{"compound": "*CH3CNCH2 → *CH2CNCH2 + *H on the Ni/Si-terminated NiSi(111) facet", "method": "harmonic transition-state theory on optB88-vdW//rev-vdW-DF2", "remark": "the same calculation in rev-vdW-DF2 missed its lab check on barriers; the surface itself rearranges", "common logarithm of the rate constant of the back reaction in s⁻¹ per site, at 300 °C and unit coverages": 2.5}
{"compound": "bare amorphous Al2O3", "system": "reaction AlCl3(PMe3)* + PMe3(g) → AlCl3(PMe3)2* at a top Al atom (originally bonded to 3 O), 1.11 nm² cell", "method": "HSE06-D3(BJ)//r2SCAN+rVV10", "remark": "not checked against measurements; a state may be metastable; one patch of a glass that a learned potential made", "energy change on ligand uptake [eV]": -0.29}
{"compound": "pseudomorphic V overlayer on Mo(100)", "method": "r2SCAN+rVV10", "remark": "this method missed its lab check on wetting; the slab's magnetism may be an artefact", "differential formation energy per atom of monolayer 1, unstrained bulk metal reference (wetting if negative) [eV]": -0.74, "layer 2 addition energy per atom, relative to the equilibrium bulk metal [eV]": 0.03, "layer 3 addition energy per atom, relative to the equilibrium bulk metal [eV]": -0.06, "first-monolayer wetting energy per unit area relative to the bulk metal (negative = wetting) [J/m^2]": -1.20, "Eb(1 ML) = (E_slab + N E_atom − EML/slab)/N [eV]": 5.65, "subsurface burial energy of the first monolayer, per atom (negative if burial is favored) [eV]": 0.43}
{"compound": "gas-phase ion-pair formation e⁻ + SiH3(iBu) → SiH3⁻ + iBu⁺ (rearranged) + e⁻", "method": "r2SCAN-D4//ωB97X-D3(BJ)", "remark": "not checked against measurements", "thermochemical threshold Eth(0 K) [eV]": 8.48}
{"compound": "adsorbed SiN(C(CH3)(NCH3))(CH3) on the (0001) surface of ruthenium", "method": "rev-vdW-DF2", "minimum adsorbate–surface N–Ru distance [Å]": 2.15, "minimum adsorbate–surface C–Ru distance [Å]": 2.16, "minimum adsorbate–surface Si–Ru distance [Å]": 2.32, "longest C–N bond in the adsorbed species [Å]": 1.48, "intra-adsorbate C–C bond length [Å]": 1.51, "N-Si bond length of the adsorbed species [Å]": 1.85}
{"compound": "B dopant in an interstitial position at the Σ5 [001](310) symmetric tilt grain boundary in RhAl of CsCl type", "system": "one solute atom per 0.84 nm²", "method": "RPBE", "remark": "not checked against measurements", "free-surface minus interface segregation energy per solute atom (Rice-Wang, negative = embrittling), with the most stable site on either fracture surface [eV]": -0.07}
{"compound": "PtAl", "space_group": "#198", "method": "PBEsol + non-self-consistent spin-orbit coupling on rescaled r2SCAN geometries", "remark": "not checked against measurements", "bulk ballistic G/A along [10-1] (T = 300 K) [×10¹⁵ S/m²]": 0.199}
{"compound": "gaseous Si(OMe)3(OtBu)", "system": "name: (tert-butoxy)trimethoxysilane", "method": "B2GP-PLYP-D3(BJ)//ωB97X-D3(BJ)", "remark": "not checked against measurements", "vertical ionization energy [eV]": 10.24, "adiabatic IE [eV]": 9.16}